{"formula": "0.25 ML O(fcc)/Ir(111)-(2×2)", "case": "surface O atom (bonded to H, and to B of the adsorbate; 1.6 Å above the adsorbate-free surface's top heavy atom) beside reacted BH3 (split into B (on Ir and O), 2 × H (on Ir) and OH (with O from the slab, with no bond to the surface)), 0.98 nm⁻² coverage", "xc": "r²SCAN on r²SCAN+rVV10 geometries", "remark": "other products may be lower", "O Bader charge (ground state) [e]": -1.47, "atoms-in-molecules (AIM) charge on O with the core vacancy present and its charge counted [e]": -0.91}